First-principles data

Crystal	Space group	Method	Refractive index perpendicular to the c axis at 589 nm	Refractive index n in the crystallographic c direction at λ = 589 nm
K4CaF6	R-3c, no. 167	r2SCAN shifted to the HSE06 gap	1.40	1.41